Crystal & Space group & System & Theory & Enthalpy of formation [eV per atom] \\
\hline
FeRu2O6 & P4_2/mnm, No. 136 & - & r2SCAN & -1.29 \\
Li2CaZrO4 & I-4m2, No. 119 & - & HSE06 & -2.84 \\
Mg3Sc2Si3O12 & I-42d, No. 122 & - & r2SCAN & -3.24 \\
NbClF3 & C2/m, No. 12 & - & r2SCAN+rVV10 & -2.85 \\
delafossite CuScO2 & R-3m & - & PBE & -2.37 \\
RbPdCrF6 & P4_2/mmc, No. 131 & - & r2SCAN+U & -2.51 \\
Cs3CoF6 & C2/m, No. 12 & - & r2SCAN+U & -2.73 \\
Pa(BH4)4 & I-42m, No. 121 & - & r2SCAN+rVV10 & -0.18 \\
TlTaN2Br6 & Cm & - & r2SCAN+rVV10 & -0.84 \\
Tl5Mo6Te8 & Pm & no spin & r2SCAN & -0.31 \\
AcPtSb & P2_13, No. 198 & - & r2SCAN & -1.21 \\
Rb2MnVF6 & Fm-3m, No. 225 & - & PBE & -2.59 \\
TaW4SiB2 & I4/mcm, No. 140 & - & PBE & -0.35 \\
Cs3FeSe3 & C2/m & - & r2SCAN+rVV10 & -1.16 \\
Pb2MnReO6 & P2/c, No. 13 & - & r2SCAN+U & -1.69 \\
SrBiF5 & C2/c, No. 15 & - & PBE & -3.05 \\
Ag3NiSeF3 & P6_3, No. 173 & - & r2SCAN & -1.18 \\
Cs4ZnSbCl3 & P3m1, No. 156 & - & r2SCAN+rVV10 & -1.69 \\
YCo2RhSi2 & Imma & - & r2SCAN & -0.80 \\
KB2PO6 & Cc, No. 9 & - & r2SCAN & -2.49 \\
CsHgMnCl5 & Imma, No. 74 & - & r2SCAN+rVV10 & -1.53 \\
LuHfHO3 & Pc, No. 7 & - & r2SCAN & -3.08 \\
Ba2MgP2 & Ibam, No. 72 & - & PBE & -1.02 \\
Y2InAs & R-3m, No. 166 & no spin & r2SCAN & -1.12 \\